Calculated properties

CH3C(C)C(C)CH3* + O* -> CH3C(C)C(C)CH2* + OH* on Ru (0001)
functional: rev-vdW-DF2
remark: this method missed its lab check
activation barrier from the separately adsorbed reactants: 1.51 eV

CCHCHCCHCHC* + O* -> CCHCHCCHCC* + OH* on Rh (211)
functional: rev-vdW-DF2
remark: this method missed its lab check
activation barrier from the separately adsorbed reactants: 1.42 eV

reaction between surface-bound AlI and H that leaves Al and HI adsorbed on the (111) plane of molybdenum
functional: r2SCAN+rVV10//rev-vdW-DF2
remark: the same calculation in rev-vdW-DF2 missed its lab check; only an estimate, as no saddle converged
activation barrier from the separately adsorbed reactants: 2.36 eV

the reaction Ir(CH2CHCHCH2)(Cp)* + O* → Ir(cyclo[CCHCHCHCH])(CH2CHCHCH2)* + OH* on Ir(211)
functional: RPBE//rev-vdW-DF2
remark: the barrier may be far too high, as the path may not begin at the reactant's lowest pose
activation barrier from the separately adsorbed reactants: 1.07 eV

surface reaction TaI5* + AlCl2* ⟶ TaI4* + AlCl2I* on the Al-terminated Al3Ta(110) slab
functional: RPBE//rev-vdW-DF2
remark: a lower minimum lies just before the saddle
activation barrier from the separately adsorbed reactants: 0.09 eV